Simulation summary

r²SCAN gives ScMnCu4Zn2 (space group P4/mmm) a net moment of 0.00 μB per atom.